First-principles data

Task: estimate the DFT-HSE06 result for the (110) surface of BaSiF6 (space group Fm-3m) (9.0 Å film).
Answer: calculated E$_{g}$ (direct) 6.679 eV

Q: What does DFT-HSE06 give for Y6As5S (space group C2/m)?
A: The DOS within ~0.4 eV of E$_{F}$ is 0.148 states/eV per atom.

Task: estimate the DFT-PBEsol result for the point defect O$_{\mathrm{N}}$ (site 2 of 4) in orthorhombic Ga$_{2}$Al$_{5}$N$_{7}$ (space group Imm2) (dopant: O, 7.14%) (remark: doubtful).
Answer: M$_{tot}$ per cell 0.490 Bohr magnetons and maximum spin magnetic moment on a single atom 0.010 Bohr magnetons

Q: What does DFT-PBEsol give for MgRhCuSn (space group F-43m)?
A: The DOS within ~0.4 eV of E$_{F}$ is 0.412 states/eV per atom.